First-principles data

PBEsol ΔSCF on r2SCAN+rVV10 geometries run on bare Si(100), with buckled dimers (p(2×2)), Al atom (bonded to 2 C and Cl, and to Si of the surface) of intact adsorbed AlMe2Cl, coverage 0.85 per nm² (remark: not checked against measurements; partly dissociated, with a bond stretched by over 18%; at best metastable, as a reacted form is lower) finished: Al 2p3/2 BE shift from the vapor-phase Me2AlCl value for Al with bonds to 2 C and Cl = -2.46 eV
r2SCAN ΔSCF on r2SCAN+rVV10 geometries run on bare α-Al2O3(0001), surface Al atom (bonded to 3 O, and to C of the adsorbate; 0.4 Å above the adsorbate-free surface's top heavy atom) beside intact adsorbed hexafluorobutadiene, coverage 0.73 per nm² (remark: its lab check passed, but had no case like this) finished: Al 2p3/2 relative binding energy (substrate line set to zero) = -1.06 eV, Al 2p3/2 core-level shift excluding final-state screening, relative to the same line of the substrate = -1.24 eV, Al 2p3/2 final-state shift vs. the substrate line = 0.18 eV
RPBE ΔSCF on r2SCAN+rVV10 geometries run on pristine RuAl(110), surface Al atom (bonded to 6 Ru and 4 Al, and to W of the adsorbate; 0.1 Å below the adsorbate-free surface's top heavy atom; one of 2 alike) beside reacted WCl6 (split into Cl4W (on Al and Ru) and 2 × Cl (on Al and Ru)), adsorption density 1.00 nm⁻² (remark: its lab check passed, but had no case like this; other products may be lower) finished: Al 2p3/2 relative binding energy (substrate line set to zero) = 0.36 eV
PBEsol ΔSCF on r2SCAN+rVV10 geometries run on bare NiSi(010), in the setting Pnma, whose b is the shortest axis, Al atom (in C3H10AlN; bonded to H and N, and to Ni and Si of the surface) of reacted AlH3(NMe3) (split into C3H11AlN (on Ni and Si) and H (on Si)), coverage 0.89 per nm² (remark: not checked against measurements; the thin slab distorts; the surface is metastable, as it has a lower form; other products may be lower) finished: core-level Al 2p3/2 binding-energy shift (relative to Al bonded to 3 H and N in gaseous AlH3(NMe3), after adding the adsorbate-free surface's work function) = -0.18 eV
HSE06 ΔSCF on r2SCAN+rVV10 geometries run on β-Si3N4(0001) with 6.0 NH2 and 6.0 NH per nm², Al atom (in C2H6Al; bonded to 2 C, and to 3 N of the surface) of the adsorbed product of the step N-H* + AlMe3 → N-AlMe2* + CH4, coverage 0.67 per nm² (remark: not checked against measurements; the product may have lower forms) finished: aluminum 2p3/2 core-electron binding energy shift (ΔCEBE) from Al bonded to 3 C in an isolated Al(CH₃)₃ molecule = -2.68 eV
r2SCAN ΔSCF on r2SCAN+rVV10 geometries run on amorphous SiO2 with 4.1 Si-CH3 per nm², Al atom (bonded to O and 2 C, and to O of the surface) of intact adsorbed AlMe2(OiPr), coverage 0.69 per nm² (remark: not checked against measurements; one small patch, and a learned potential made the glass) finished: Al 2p3/2 BE shift from Al coordinated to O and 2 C in dimethylaluminum isopropoxide (DMAI) vapor = -0.90 eV, initial-state part of the Al 2p3/2 shift (relative to Al bonded to O and 2 C in gaseous AlMe2(OiPr)) = 0.02 eV, final-state (screening) part of the Al 2p3/2 shift (relative to Al bonded to O and 2 C in gaseous AlMe2(OiPr)) = -0.92 eV
r2SCAN ΔSCF on r2SCAN+rVV10 geometries run on bare CoSi2(111), ending in a Si-Co-Si trilayer, Al atom (in C4H10AlO; bonded to O and C, and to Co of the surface) of reacted AlMe2(OiPr) (split into C4H10AlO (on Co and Si) and CH3 (on Si)), coverage 0.91 per nm² (remark: not checked against measurements; other products may be lower) finished: core-level Al 2p3/2 binding-energy shift (relative to Al bonded to O and 2 C in gaseous AlMe2(OiPr), after adding the adsorbate-free surface's work function) = -0.88 eV, initial-state part of the Al 2p3/2 shift (relative to Al bonded to O and 2 C in gaseous AlMe2(OiPr), after adding the adsorbate-free surface's work function) = 2.14 eV, final-state (screening) part of the Al 2p3/2 shift (relative to Al bonded to O and 2 C in gaseous AlMe2(OiPr), after adding the adsorbate-free surface's work function) = -3.02 eV
PBEsol ΔSCF on r2SCAN+rVV10 geometries run on bare Cu(111), Al atom (bonded to Cl, and to 3 Cu of the surface) of intact adsorbed AlCl, coverage 1.14 per nm² (remark: not checked against measurements) finished: core-level Al 2p3/2 binding-energy shift (relative to Al bonded to Cl in gaseous aluminium monochloride, after adding the adsorbate-free surface's work function) = -3.70 eV
r2SCAN ΔSCF on r2SCAN+rVV10 geometries run on NH2/H-terminated AlN(10-10) (one NH2 on each top-layer Al, one H on each top-layer N), Al atom (in C3H9AlNO; bonded to O and N, and to 2 N of the surface) of the adsorbed product of the step N-AlMe(OiPr)* + NH3 → N-Al(NH2)(OiPr)* + CH4 (earlier: AlMe2(OiPr) monomer binds at N-H and loses Me as CH4), adsorption density 1.08 nm⁻² (remark: its lab check passed, but had no case like this; the product may have lower forms) finished: Al 2p3/2 relative binding energy (substrate line set to zero) = 0.27 eV, Al 2p3/2 core-level shift excluding final-state screening, relative to the same line of the substrate = -0.24 eV, Al 2p3/2 final-state shift vs. the substrate line = 0.51 eV
r2SCAN ΔSCF on r2SCAN+rVV10 geometries run on pristine NiAl(110), surface Al atom (bonded to 6 Ni and 4 Al, and to N of the adsorbate; 0.1 Å above the adsorbate-free surface's top heavy atom) beside intact adsorbed N2O, adsorption density 1.08 nm⁻² (remark: its lab check passed, but had no case like this; at best metastable, as a reacted form is lower) finished: Al 2p3/2 relative binding energy (substrate line set to zero) = 0.26 eV, Al 2p3/2 core-level shift excluding final-state screening, relative to the same line of the substrate = 0.29 eV, Al 2p3/2 final-state shift vs. the substrate line = -0.03 eV